In1 O6 Ti3 (space group R3) / RPBE (remark: doubtful: it includes the strain energy of another functional's geometry) / mixing energy relative to In₂O₃ and Ti₂O₃ in the R3̄c structure: 75.12 meV per atom